First-principles data

compound & space group & case & method & remark & result \\
\hline
wurtzite beryllium oxide & P6$_3$mc & C$_{Be}$ defect & HSE06 & the host's gap may be too narrow & transition level (+2/0) above E$_v$ 4.98 eV; transition level (+2/0) below E$_c$ 4.59 eV; transition level (0/-2) above E$_v$ 5.88 eV; transition level (0/-2) below E$_c$ 3.69 eV; triple acceptor level (-2/-3) above E$_v$ 7.13 eV; triple acceptor level (-2/-3) below E$_c$ 2.44 eV \\
HfO$_2$-covered, gallium-terminated GaAs(001) & - & O atom (bonded to 3 Hf at 2.04 to 2.14 Å; 6.1 Å into the amorphous HfO2 from the interface) in a stack & r²SCAN ΔSCF on HSE06 geometries & atoms' shifts narrowly missed their lab check; one small model of the interface & O 1s core-level shift with respect to the mean binding energy in the a-HfO$_2$ interior 0.30 eV \\